Simulation summary

| crystal | case | method | remark | trap energy ET − EV for the +1/0 transition, with respect to the a-Al2O3 valence band [eV] | trap energy ET − EV for the 0/-2 transition, with respect to the a-Al2O3 valence band [eV] |
|---|---|---|---|---|---|
| interstitial O near the a-Al2O3/a-SiO2 interface | d = 5.6 Å into a-SiO2 (interface 1), coordination 1 O + 1 Si for charge +1 and 2 Si for charge -2 | HISS | one site in one model; not converged with the cell's size; the same calculation in HSE06 missed its lab check | 0.69 | 4.05 |